{"compound": "NiPt", "space_group": "Amm2", "system": "[001] axis strained uniaxially by +0.5%", "method": "PBEsol", "reflectance at 589 nm [%]": 69.85, "refractive index at a wavelength of 589 nm": 2.448, "imaginary part of the refractive index at 589 nm": 4.537, "refractive index at a wavelength of 193 nm": 1.417, "imaginary part of the refractive index at 193 nm": 1.582}
{"compound": "Pt3Ni3GeSi2", "space_group": "I-4m2", "system": "at 6 GPa", "method": "r2SCAN", "reflectance at 589 nm [%]": 59.95, "refractive index at a wavelength of 589 nm": 2.295, "imaginary part of the refractive index at 589 nm": 3.474, "refractive index at a wavelength of 193 nm": 1.513, "imaginary part of the refractive index at 193 nm": 1.643}
{"compound": "YbI2", "space_group": "Pnnm", "method": "HSE06+BSE", "reflectance at 589 nm [%]": 14.23, "refractive index at a wavelength of 589 nm": 2.212}
{"compound": "SnPbSeTe", "space_group": "P4/nmm", "system": "under biaxial strain of -0.75% in the (001) plane", "method": "r2SCAN+rVV10", "reflectance at 589 nm [%]": 55.51, "refractive index at a wavelength of 193 nm": 1.129, "imaginary part of the refractive index at 193 nm": 1.570}
{"compound": "Pd4Cu2InGa", "space_group": "I4/mmm", "method": "PBEsol", "reflectance at 589 nm [%]": 62.10, "refractive index at a wavelength of 589 nm": 2.413, "imaginary part of the refractive index at 589 nm": 3.717, "imaginary part of the refractive index at 193 nm": 1.710}
{"compound": "V2C", "space_group": "Pnma", "method": "r2SCAN", "reflectance at 589 nm [%]": 56.40, "refractive index at a wavelength of 589 nm": 3.887, "imaginary part of the refractive index at 589 nm": 3.432, "refractive index at a wavelength of 193 nm": 1.831, "imaginary part of the refractive index at 193 nm": 2.669}
{"compound": "W3CrO12", "space_group": "I4mm", "method": "r2SCAN", "reflectance at 589 nm [%]": 25.09, "refractive index at a wavelength of 589 nm": 2.661, "refractive index at a wavelength of 193 nm": 1.213, "imaginary part of the refractive index at 193 nm": 1.676}
{"compound": "TiPdGe", "space_group": "Pnma", "system": "-1.5% (100) biaxial strain, out-of-plane dimension fixed", "method": "PBEsol", "reflectance at 589 nm [%]": 55.44, "refractive index at a wavelength of 589 nm": 3.332, "imaginary part of the refractive index at 589 nm": 3.339, "refractive index at a wavelength of 193 nm": 1.637, "imaginary part of the refractive index at 193 nm": 2.034}
{"compound": "MoCl3", "space_group": "Pm-3m", "system": "at 1 GPa", "method": "r2SCAN", "remark": "doubtful: two programs disagree under PBEsol", "reflectance at 589 nm [%]": 27.34, "refractive index at a wavelength of 589 nm": 0.360, "imaginary part of the refractive index at 589 nm": 0.363}
{"compound": "CaYPd4Si2P2", "space_group": "P4mm", "system": "+3% uniaxial strain along [110], other dimensions held", "method": "r2SCAN", "reflectance at 589 nm [%]": 43.52, "refractive index at a wavelength of 589 nm": 2.472, "imaginary part of the refractive index at 589 nm": 2.335, "refractive index at a wavelength of 193 nm": 1.857, "imaginary part of the refractive index at 193 nm": 1.695}
{"compound": "LiRuS3", "space_group": "R-3", "method": "r2SCAN", "reflectance at 589 nm [%]": 37.75, "refractive index at a wavelength of 589 nm": 1.599, "imaginary part of the refractive index at 589 nm": 1.876, "refractive index at a wavelength of 193 nm": 1.412, "imaginary part of the refractive index at 193 nm": 0.933}
{"compound": "L12 Pt3Sn", "method": "r2SCAN", "reflectance at 589 nm [%]": 62.47, "refractive index at a wavelength of 589 nm": 4.826, "imaginary part of the refractive index at 589 nm": 4.183, "imaginary part of the refractive index at 193 nm": 2.077}